First-principles data

InGaZnO4 in a low-density amorphous state at 4.75 g/cm³, In atom (bonded to 5 O; to 6 O without the defect; 2.57 Å from the defect) at an O vacancy (charge 0; the missing O was bonded to 2 In, 1 Ga and 1 Zn; nearest metals Zn at 1.8 Å, Ga at 1.9 Å, In at 2.6 Å, In at 2.6 Å and Ga at 3.3 Å); LAK on r²SCAN geometries (remark: such values missed their lab check, which had only other elements; a learned potential made the glass); ¹¹⁵In NQCC (C_Q) 246 MHz